First-principles data

According to HISS, H interstitial near the Ge(001) interface with HfO2 (0.2 Å into the Ge from interface 1, the upper (001) face of Ge against HfO2, bonded to 1 O at charge +1, bonded to 1 O at charge -1) (remark: one site in one model; one charge is only metastable; includes a wider rearrangement of the stack; its rebonding leaves an atom further out short of a bond; the same calculation in HSE06 missed its lab check) has a +1/0 CTL with respect to the VBM of Ge of 3.45 eV.

At the DFT (r2SCAN) level, near-interfacial oxygen vacancy in the GeO2/Ge(001) system (0.9 Å into the amorphous GeO2 from interface 2, at a site bonded to 2 Ge) (remark: one site in one model; one charge is only metastable; the same calculation in HSE06 missed its lab check) shows a +1/0 CTL with respect to the VBM of Ge of -1.89 eV, a 0/-1 CTL with respect to the VBM of Ge of 1.54 eV, a 0/-2 CTL with respect to the VBM of Ge of 0.97 eV and a -1/-2 CTL with respect to the VBM of Ge of 0.41 eV.

At the hybrid DFT (HSE06) level, a Si vacancy near the interface of pseudomorphic Ge on Si(001) (2.1 Å into the Si from interface 1, at a site bonded to 4 Si) (remark: one site in one model; one charge is only metastable; the defect moves or rebonds away from this site; a nearby site is lower; a lower state of another sort isn't counted; this method missed its lab check) shows a 0/-1 CTL with respect to the VBM of Ge of -0.76 eV, an E_c − E(0/-1), Ge of 1.21 eV, a 0/-1 CTL with respect to the VBM of Si of 0.20 eV and an E_c − E(0/-1), Si of 0.93 eV.

According to hybrid DFT (HSE06), a Ge vacancy near the interface of SiO2 on Ge(001) (2.0 Å into the Ge from interface 1, at a site bonded to 4 Ge) (remark: one site in one model; one charge is only metastable; not converged with the cell's size; this method missed its lab check) has a -2/-3 CTL with respect to the VBM of Ge of 1.04 eV, an E_c − E(-2/-3), Ge of -0.38 eV, a defect level (-2/-3) above E_V of a-SiO2 of 4.43 eV, an E_CBM(a-SiO2) − ε(-2/-3) of 3.04 eV, a -3/-4 CTL with respect to the VBM of Ge of 1.16 eV and an E_c − E(-3/-4), Ge of -0.49 eV.